Computed values

* tetragonal Hf3Te2 in I4/mmm, tetragonal: Eliashberg theory (on r2SCAN's linear response, with PBEsol's spin-orbit correction) thermodynamic critical field H_c at 0 K 0 mT